Computed values

Calculations on a Cl atom occupying an O lattice site (Cl_O) in monoclinic ZrO2 (charge +2, spin 1/2, on the O site with 3 Zr at a mean 2.09 Å, about C1 symmetry, nucleus: O with 3 Zr at 2.06 to 2.15 Å, 2.66 Å from the atom with the most spin) with DD-PBE0 on HSE06 geometries (remark: this charge is never the stable one) yield a Fermi contact hyperfine coupling a_iso of ¹⁷O of -4.28 MHz, an anisotropic part b of the ¹⁷O hyperfine interaction (A∥ = a_iso + 2b) of -5.87 MHz, a ¹⁷O quadrupole coupling constant of 0.56 MHz and a spin density integrated over the atom's Voronoi cell of 0.032 electrons. Calculations on HNMe2 adsorbed on a free sheet of graphene (coverage 0.77 per nm², intact) with r²SCAN+rVV10 yield an E_ads (negative for stable adsorption) of -0.31 eV. Calculations on a single I_Rh defect on a site 4.5 Å under the stepped (211) surface of Rh with rev-vdW-DF2 yield an I height above the topmost atoms of the clean surface of -4.51 Å, an I displacement from the ideal lattice site of 0.03 Å, an I–Rh nearest-neighbour distance of 2.74 Å, a q_Bader(I) of 0.34 e and a maximum host-atom displacement of 0.11 Å. Calculations on wurtzite-type Al0.67Sc0.33N with lutetium substituted on 8.33% of the cation sites (0 GPa, Al28Sc16Lu4N48 quasirandom supercell, single configuration) with LDA yield a longitudinal acoustic velocity along c (open circuit) of 7.49 km s⁻¹. With rev-vdW-DF2, we obtain for TaCl5 (C2/m) (remark: not checked against measurements; has imaginary modes) a formation free energy at 200 °C including harmonic vibrational contributions, with solid Ta and Cl2 gas at 1 bar as reference states of -1.192 eV per atom, a formation free energy at 300 °C including harmonic vibrational contributions, with solid Ta and Cl2 gas at 1 bar as reference states of -1.129 eV per atom and a formation free energy at 400 °C including harmonic vibrational contributions, with solid Ta and Cl2 gas at 1 bar as reference states of -1.067 eV per atom. With HSE06 (partly with r²SCAN force constants) + T-matrix and Boltzmann transport, we obtain for an Al interstitial (Al_i) in diamond cubic Si (No. 227) (defect charge +1, carrier-phonon scattering not included) (remark: the same calculation in r2SCAN missed its lab check on dopants that give free carriers; from a small supercell, whose images affect the defect strongly) a defect concentration nd that lowers κL by 10% at 300 K of 1.3e+19 per cm³ and a defect concentration nd that lowers κL by 50% at 300 K of 2.5e+20 per cm³. With r²SCAN+rVV10//rev-vdW-DF2, we obtain for the reaction Al(iPr-amd)(CH3)2* → Al(iPr-amd)(CH3)* + CH3* on Al-terminated θ-CuAl2(001) (iPr-amd: N,N'-diisopropylacetamidinate) (remark: the same calculation in rev-vdW-DF2 missed its lab check; the barrier may be too low, as DFT didn't follow the whole path) a transition-state energy relative to the adsorbed reactant of 0.37 eV and a transition-state energy referenced to the vapour-phase reactant of -0.76 eV. Calculations on 1T-RhTe2 (No. 164) (geometry optimized at the r²SCAN level) with LAK + Boltzmann transport with a constant mean free path (remark: the same calculation in r2SCAN missed its lab check; without dispersion, so weakly bound layers or chains may lie too far apart) yield an ordinary Hall effect (OHE) coefficient in a weak a-axis magnetic field at 295 K (negative for electrons) of 1.23 ×10⁻¹⁰ m³/C, an ordinary Hall resistivity per unit field ρH/B at 295 K for weak B along c (negative for electron-like conduction) of 3.99 ×10⁻¹⁰ m³/C and a directional mean of the ordinary Hall coefficient for ωcτ ≪ 1 at 295 K (RH < 0 for electrons) of 2.15 ×10⁻¹⁰ m³/C. With scalar-relativistic MP2, we obtain for an isolated pair of neutral Be and Rb atoms (lowest electronic state found, relative to the separate atoms) (remark: not checked against measurements) an interatomic potential at 0.35 Å of 934.7 eV, an interatomic potential at 0.4 Å of 676.2 eV, an interatomic potential at 0.45 Å of 495.5 eV, an interatomic potential at 0.5 Å of 370.2 eV, an interatomic potential at 0.6 Å of 220.2 eV and an interatomic potential at 0.7 Å of 141.4 eV. Calculations on SiGe (F-43m) at a substitutional Sb doping level of 7.3×10²⁰ cm⁻³ (Ge-site dopant fraction x = 3.12%) (ordered alloy phase, periodic dopants in the neutral charge state, undoped r2SCAN lattice vectors, spin-orbit effects omitted) with LAK on r²SCAN geometries (remark: not checked against measurements) yield a Fermi level relative to the conduction band minimum in the rigid-band model of the undoped host with the same number of electrons of 0.226 eV and a DOS(EF) of the pristine host under equivalent rigid-band electron doping of 5.1e+21 per eV per cm³. Calculations on the gas-phase dissociative ionization e⁻ + Ir(C5Me5)(cod) → Ir(C5Me5) + cod⁺ + 2 e⁻ (cod: 1,5-cyclooctadiene) with ωB97M-V//ωB97X-D3(BJ) (remark: not checked against measurements; a ground state's spin is unsure) yield a thermochemical reaction threshold ΔE(0 K) of 13.74 eV. Calculations on the exchange reaction MoO2F2(g) + Al(C2H5)3(g) → MoO2(C2H5)F(g) + Al(C2H5)2F(g) with ωB97M-V//ωB97X-D3(BJ) (remark: not checked against measurements) yield a heat of reaction ΔH at 298 K of -88.4 kJ mol⁻¹, a Gibbs free energy of reaction at 100 °C and 1 bar of -96.2 kJ mol⁻¹, a Gibbs free energy of reaction at 200 °C and 1 bar of -98.4 kJ mol⁻¹, a Gibbs free energy of reaction at 300 °C and 1 bar of -100.7 kJ mol⁻¹ and a Gibbs free energy of reaction at 400 °C and 1 bar of -103.0 kJ mol⁻¹.